PET-OMat-S (machine-learned potential) run on B2 RuAl (space group Pm-3m), neutral H interstitial, 32-atom cell, Ru-rich finished: E_f = 0.28 eV
LAK run on FeLaSi (space group P4/nmm), neutral interstitial Fe, 24-atom cell finished: electronic DOS in a window of about ±0.4 eV centered on the Fermi energy = 0.739 states/eV per atom